rev-vdW-DF2 gives the surface reaction Ir(CH2CHCH2)3_ads → Ir(CH2CHCH2)2(CH2CHCH)_ads + H_ads on Ir(211) with 7.7 × 10¹⁴ cm⁻² of preadsorbed NH (1.82 nm² cell) (remark: the layer rearranges into a higher form than its reference, and a lower one may exist) a C-H distance in the transition state (breaking bond) of 1.51 Å, a magnitude of the transition state's imaginary frequency (rigid slab) of 693 cm-1, a net Bader charge on the adsorbate in the transition state of -0.46 e and a zero-point correction to the forward barrier of -0.15 eV. HSE predicts that a complex of Ga incorporated on the Hf sublattice and C incorporated on the O sublattice in ordered Hf0.5Zr0.5O2 [Pc, monoclinic] (polar orthorhombic phase, Hf and Zr in alternate (001) planes, charge 0, spin 1/2, on the O site with 2 Hf and 1 Zr at a mean 2.11 Å, about C1 symmetry, nucleus: O with 1 C at 1.44 Å, 1 Hf at 2.11 Å and 2 Zr at 2.24 to 2.83 Å, 1.44 Å from the atom with the most spin) (remark: this charge is never the stable one) has an isotropic ¹⁷O hyperfine coupling a of -5.90 MHz, an axial ¹⁷O hyperfine coupling b (A∥ = a + 2b) of -12.2 MHz, a quadrupole coupling eQVzz/h of ¹⁷O of -7.45 MHz, a field-gradient asymmetry η of 0.67, a net spin on the atom (in its Voronoi cell) of 0.071 electrons and a net s spin on the atom (in its PAW sphere) of 0.001 electrons. r²SCAN ΔSCF on r²SCAN+rVV10 geometries predicts that a surface N atom (bonded to 2 Si, and to C of the adsorbate; 0.2 Å below the adsorbate-free surface's top heavy atom) beside reacted hexafluorobutadiene (split into C2F3 (on N and Si), C2F2 (on N and Si) and F (on Si)) on bare (0001) β-Si3N4 (coverage 0.67 per nm²) (remark: its lab check passed, but had no case like this; the surface is metastable, as it has a lower form; other products may be lower) has an initial-state part of the N 1s shift (relative to the substrate's own line) of 2.90 eV. HSE gives a complex of an interstitial F atom and Fe incorporated on the Ga sublattice in gallium nitride (charge -1, spin 5/2, about Cs symmetry, nucleus: N with 3 Ga at 1.94 to 1.95 Å and 1 Fe at 1.98 Å, 1.98 Å from the atom with the most spin) a net p spin on the atom (in its PAW sphere) of 0.074 electrons. RPBE//r²SCAN+rVV10 predicts that the reaction OH* + MeOH → OMe* + H2O (surface group's replacement) on hydroxylated bixbyite In2O3(111), OH_br density = 3.4 nm⁻² (br = bridging) (1.78 nm² cell) (remark: not checked against measurements) has an adsorption energy before reaction (negative if bound) of -0.43 eV, a reaction energy (from the separated reactants to the separated products) of 0.18 eV, a reaction energy (from the separated reactants to the adsorbed products, before desorption) of -0.24 eV and a desorption energy of the gaseous product of 0.42 eV. r²SCAN+rVV10 gives the band of the O-H stretch of OH bonded to Si (2 modes per cell) at the reacting site before the step O-SiMe3* + AlCl3 → O-AlCl2* + SiMe3Cl (earlier: SiMe3(NMe2) binds at O-H and loses NMe2 as HNMe2) on α-cristobalite SiO2(101) with 4.9 single silanols per nm² (1.6 nm² cell) (remark: not checked against measurements) an infrared intensity (per cell, field normal to the surface) of 33 km/mol. r²SCAN-D4//ωB97X-D3(BJ) gives the gas-phase dissociative electron attachment e⁻ + P(OH)(OiPr)2 → P(OiPr)2⁻ + OH (remark: not checked against measurements) a thermochemical threshold energy at 0 K of 3.77 eV. a mean-field microkinetic model on rev-vdW-DF2 (worse than guessing on published processes) gives the Co(acac)2/SiH4 thermal ALD process for CoSi2 on CoSi2(110) with mixed Co/Si termination (doses: 10 Pa for 2 s then 100 Pa for 10 s, with 5 s purges, acac: acetylacetonate) (remark: this model missed its lab check; the model has no sink for the precursor's carbon, so any that stays limits growth; no growth of CoSi2, with solid C favoured; that may be false, as this functional puts deposition too far uphill; not yet steady) a net Co growth per cycle (100 °C) of 0.00 atoms/nm² and a net Si growth per cycle (100 °C) of 0.0091 atoms/nm².